First-principles data

We ran r2SCAN+rVV10 on the reaction Si-N + H2O → Si-OH + H-N of one molecule with one Si-N bond in amorphous Si₄₄N₆₂H₂₆ (a model of SiN:H at 20 at.% H concentration) (single typical site: bond length 1.76 Å, Si under attack with 4 N neighbors, departing N with 3 Si neighbors and angles to the bond of 120° and 122°) (remark: the glass is a bond-switching model) and found that its ZPE correction to the energy of the reactant complex (relative to the isolated molecule and pristine glass) is 0.12 eV.